Calculated properties

| compound | space group | system | theory | remark | magnetic moment [μB/atom] |
|---|---|---|---|---|---|
| barium ruthenium niobium oxide (Ba2RuNbO6) | P4/mmm, tetragonal | uniaxial strain ∥ [110]: +3%, transverse dimensions constant | r²SCAN | - | 0.12 |
| cadmium manganese sulfide (CdMnS2) | P3m1, trigonal | - | WC | not the ground state | 1.25 |